DFT results

| Crystal | System | Theory | Remark | Transition level above valence band of monoclinic HfO2 (+1/0) [eV] |
|---|---|---|---|---|
| interstitial O near the monoclinic HfO$_2$(001)/amorphous SiO$_2$ interface | 5.2 Å into the amorphous SiO2 from interface 2, bonded to 1 O + 2 Si at charge +1, bonded to 2 Si at charge -2 | TASK | one site in one model; one charge is only metastable; the same calculation in HSE06 missed its lab check | -0.87 |